Calculated properties

| crystal | symmetry | system | theory | remark | result |
|---|---|---|---|---|---|
| Cu7Sn | Fm-3m | - | DFT (r2SCAN) | - | magnetization M 0.0 Bohr magnetons per atom |
| hexagonal ScGa(CN$_{2}$)$_{3}$ | P$\bar{6}$c2 | - | DFT (r2SCAN) | - | electronic contribution to the dielectric constant 4.10; frequency of the softest optical mode at the Brillouin-zone center -8 cm-1; frequency of the highest optical mode at the Γ point (LO–TO splitting included) 2284 cm-1 |
| orthorhombic sodium indium tin oxide (NaInSnO$_{4}$) | Pnma | - | DFT (r2SCAN) | - | rigidity modulus 59 GPa; Young's modulus (Y) 151 GPa |
| tetragonal intermetallic LuMg$_{2}$Ga$_{2}$ | I4/mmm | compare: mixture | DFT (LDA) | - | calculated LDA band gap 0.00 eV |
| cubic zirconium palladium arsenide (Zr$_{3}$Pd$_{4}$As$_{4}$) | P$\bar{4}$3m | - | r²SCAN, of the electrons alone, at long wavelengths | - | n$_{max}$ − n$_{min}$ 0.000; optical index n 4.240 |
| tetragonal cesium beryllium hydride (Cs$_{3}$BeH$_{5}$) | I4/mcm | - | r²SCAN+rVV10 | - | magnetization M 0.0 Bohr magnetons per atom |
| hexagonal zirconium iridium nitride (Zr$_{5}$Ir$_{3}$N) | P6$_{3}$/mcm | - | DFT (r2SCAN) | - | magnetization M 0.0 Bohr magnetons per atom |
| monoclinic Na$_{2}$ZnGeO$_{4}$ | Pc | - | DFT (r2SCAN) | without LO-TO splitting | ω$_{max}$(Γ) 776 cm-1 |
| cubic ordered K$_{0.25}$Na$_{0.75}$H | Pm$\bar{3}$m | - | hybrid DFT (HSE06) | - | calculated minimum direct band gap 4.55 eV |
| CsAgCdTe2 | P21/c | - | r²SCAN+rVV10 | - | calculated band gap 1.1 eV |
| monoclinic BeB$_{2}$S$_{4}$ | Pc | - | DFT (r2SCAN) | without LO-TO splitting | ω$_{max}$(Γ) 734 cm-1 |
| cubic intermetallic LiMgRh | F$\bar{4}$3m | - | r²SCAN+rVV10 | - | magnetization M 0.0 Bohr magnetons per atom |
| tetragonal LaZnSbO | P4/nmm | temperature: 300 | Boltzmann equation in PET-MAD (on a structure that the potential relaxed and DFT didn't) | - | MLIP-BTE mean free path Λ$_{50}$ at 50% thermal conductivity accumulation at 300 K 11.7 nm |
| monoclinic TiGe$_{2}$SiO$_{8}$ | C2 | gap: G0W0 | the Bethe-Salpeter equation (on r²SCAN's bands, from G0W0's gap) | - | calculated lowest dipole-allowed excitonic transition energy (using the G_0W_0 gap) 5.82 eV |
| orthorhombic intermetallic LiScMg$_{2}$Sn$_{2}$ | Fdd2 | - | DFT (r2SCAN) | - | magnetization M 0.0 Bohr magnetons per atom |
| K5NaO2Cl2 | Amm2 | - | r²SCAN, of the electrons alone, at long wavelengths | - | n$_{max}$ − n$_{min}$ 0.005; optical index n 1.613 |
| monoclinic calcium cobalt oxide (CaCo$_{2}$O$_{4}$) | P2$_{1}$/m | - | r²SCAN+U | - | calculated density 4.93 g/cm³; E$_{compound}$ − E$_{competing}$ phases -38 meV atom⁻¹ |
| hexagonal Lu$_{3}$Ni$_{3}$B$_{2}$H | P$\bar{6}$2m | - | a learned potential, which relaxed it where DFT didn't | - | MLIP equilibrium volume V$_{0}$ 14.41 Å^3/atom; E$_{form}$ (relaxed and evaluated with an ML potential) -0.334 eV per atom; MLIP E$_{hull}$ (MLIP-relaxed structure) 293 meV atom⁻¹ |
| orthorhombic Ca(N$_{3}$)$_{2}$ | Ccce | gap: HSE06, wavelength: 546, thickness: 500 | r²SCAN with independent particles and HSE06's gap, at long wavelengths | - | zero-frequency IPA refractive index n(0) 1.91; independent-particle birefringence Δn in the long-wavelength limit 0.919 |
| wurtz-stannite Li$_{2}$CdSnS$_{4}$ | - | - | r²SCAN+rVV10, averaged at 300 K | - | ⟨m$_{h}$*⟩ 1.71 m0 |
| cubic intermetallic ZrCu$_{2}$Cd | Fm$\bar{3}$m | - | linear response in r²SCAN | - | electron-phonon coupling strength 0.25 |
| cubic rubidium nickel chloride (Rb$_{2}$NiCl$_{6}$) | Fm$\bar{3}$m | - | r²SCAN+rVV10 | - | calculated E$_{P}$ at the smallest direct gap 0.00 eV; calculated offset of the absorption edge above E$_{g}$ 0.65 eV |
| orthorhombic EuCN$_{2}$ | Pnma | - | DFT (r2SCAN) | - | magnetization M 1.8 Bohr magnetons per atom |
| rhombohedral thallium silver cadmium selenide (TlAgCdSe$_{2}$) | R3m | - | r²SCAN+rVV10 | - | magnetization M 0.0 Bohr magnetons per atom |
| OsPdP6 | C2/m | - | PBEsol, at 300 K with vibrations | - | mean atomic volume at T = 300 K from the PBEsol functional with lattice vibrations 16.40 Å^3/atom |
| tetragonal potassium cadmium arsenide (K$_{3}$Cd$_{4}$As$_{4}$) | I4/mmm | - | DFT (r2SCAN) | - | magnetization M 0.0 Bohr magnetons per atom |
| cubic intermetallic LuCu$_{4}$Ga | F$\bar{4}$3m | - | DFT (PBEsol) | - | average linear CTE at 300 K from full quasi-harmonic PBEsol calculations 16.0 ppm/°C; fraction of the positive thermal expansion canceled by negative-Grüneisen modes at 300 K (PBEsol) 0.0 % |
| rhombohedral LiGaGe$_{2}$O$_{6}$ | R3 | - | hybrid DFT (HSE06) | - | calculated minimum direct band gap 5.18 eV; calculated density 5.68 g/cm³; E$_{compound}$ − E$_{competing}$ phases 56 meV atom⁻¹ |
| cubic cesium lithium indium fluoride (Cs$_{2}$LiInF$_{6}$) | Fm$\bar{3}$m | - | QSGW | - | lowest direct quasiparticle bandgap at the QSGW level 11.70 eV |
| SrSiS2 | P21/m | temperature: 300 | Boltzmann equation in PET-MAD (on a structure that the potential relaxed and DFT didn't) | - | orientationally averaged κ$_{ph}$ at T = 300 K from the BTE with MLIP force constants 5.60 W m⁻¹ K⁻¹; κ$_{L}$ along the highest-κ$_{L}$ direction (BTE, MLIP, 300 K) 8.30 W m⁻¹ K⁻¹; lowest directional lattice thermal conductivity at 300 K from the Boltzmann transport equation with a machine-learning interatomic potential 2.40 W m⁻¹ K⁻¹; highest-to-lowest directional ratio of lattice thermal conductivity κ$_{l}$ at 300 K obtained by solving the BTE with a machine learning potential (MLP) 3.51; isotropic average of κ$_{l}$ at 300 K in the absence of isotopic disorder (MLFF-based Boltzmann transport calculation) 5.60 W m⁻¹ K⁻¹; average phonon linewidth-to-frequency ratio at 300 K from the Boltzmann transport equation with a machine-learned interatomic potential 1.3 % |
| rhombohedral sodium lanthanum oxide (NaLaO$_{2}$) | R$\bar{3}$m | - | DFT (r2SCAN) | - | highest Γ-point phonon frequency without LO–TO splitting 425 cm-1; frequency of the most intense Raman mode in the 120–400 cm⁻¹ range 288 cm-1; differential Raman cross-section per unit volume of the most intense peak between 120 and 400 cm⁻¹ 300.7 10⁻⁹ per cm and steradian; total Raman dS/dΩ (non-LO modes, 120–400 cm⁻¹) 300.7 10⁻⁹ per cm and steradian; area of the dominant Raman band in the 120–400 cm⁻¹ window normalised to the whole-spectrum area 93 % |
| triclinic C$_{6}$H$_{4}$O$_{4}$N$_{4}$ | P$\bar{1}$ | - | HSE06+D3 | - | E$_{form}$ -0.5 eV per atom |